Relaxed structures from a DFT study of the reaction SiH2Cl2* → SiHCl2* + H* on Si-terminated tetragonal WSi2(112) precovered with 12.9 O per nm²

They can include metastable forms and reference structures, such as a clean host or a free molecule. Learned potentials proposed many of the starting structures, and made any amorphous part.

A slab (O16Si60W24), relaxed in rev-vdW-DF2 with the first 48 atoms held:
100
Lattice="12.8777 0 0 -3.2607 9.6582 0 0 0 27.5" pbc="T T F"
Si 3.079 3.092 6
Si 9.518 3.092 6
Si -0.154 6.311 6
Si 6.285 6.311 6
Si 3.051 9.531 6
Si 9.49 9.531 6
Si 5.51 2.3 6.67
Si 11.949 2.3 6.67
Si 2.276 5.519 6.67
Si 8.715 5.519 6.67
Si -0.957 8.739 6.67
Si 5.482 8.739 6.67
W 1.479 1.485 7.322
W 7.918 1.485 7.322
W 4.685 4.705 7.322
W 11.124 4.705 7.322
W 1.451 7.924 7.322
W 7.89 7.924 7.322
Si 3.887 0.671 7.973
Si 10.326 0.671 7.973
Si 0.654 3.89 7.973
Si 7.093 3.89 7.973
Si 3.86 7.109 7.973
Si 10.299 7.109 7.973
Si 3.085 3.098 8.643
Si 9.524 3.098 8.643
Si -0.148 6.317 8.643
Si 6.29 6.317 8.643
Si 3.057 9.537 8.643
Si 9.496 9.537 8.643
W 5.493 2.283 9.294
W 11.932 2.283 9.294
W 2.26 5.503 9.294
W 8.699 5.503 9.294
W -0.973 8.722 9.294
W 5.465 8.722 9.294
Si 1.462 1.468 9.946
Si 7.901 1.468 9.946
Si 4.668 4.688 9.946
Si 11.107 4.688 9.946
Si 1.435 7.907 9.946
Si 7.874 7.907 9.946
Si 3.893 0.676 10.616
Si 10.332 0.676 10.616
Si 0.66 3.896 10.616
Si 7.099 3.896 10.616
Si 3.866 7.115 10.616
Si 10.304 7.115 10.616
W 9.525 3.087 11.178
W -0.167 6.332 11.192
W 3.053 9.523 11.166
W 9.507 9.519 11.249
W 3.069 3.1 11.315
W 6.293 6.324 11.274
Si 11.857 2.241 12.009
Si 5.523 2.276 12.018
Si 2.161 5.527 12.048
Si 8.778 5.508 11.967
Si 5.36 8.705 12.049
Si -0.962 8.774 12.077
Si 7.995 1.513 12.52
Si 11.274 4.719 12.53
Si 1.602 7.949 12.544
Si 4.868 4.607 12.552
Si 8.056 8.028 12.742
Si 1.549 1.444 12.832
W 7.246 3.847 13.12
W 0.637 3.88 13.102
W 4.055 0.63 13.215
W 10.225 0.643 13.168
W 3.871 6.98 13.224
W 10.431 7.095 13.232
Si 6.687 6.082 13.797
O 0.61 1.995 14.337
O 6.042 0.619 14.433
O -0.369 6.987 14.528
O 9.142 3.869 14.639
Si 5.71 8.786 14.707
Si 10.011 5.271 14.774
O 3.295 5.89 14.784
O 5.805 7.085 14.802
Si 11.947 1.272 14.868
Si 6.68 2.18 14.998
Si 9.527 2.199 15.035
Si 2.183 4.693 15.026
Si 0.258 8.546 15.021
Si 3.063 8.688 14.973
Si 3.931 2.251 15.123
Si -0.188 5.362 15.053
Si -2.477 8.655 15.205
O 2.953 3.396 15.718
O 12.607 0.061 15.825
O 4.473 8.944 15.828
O 8.084 1.97 15.878
O 10.994 2.24 15.88
O 5.344 2.501 15.949
O -1.645 5.091 15.857
O 1.689 8.329 15.857
O -1.064 8.897 16.012
O 1.063 5.283 16.131
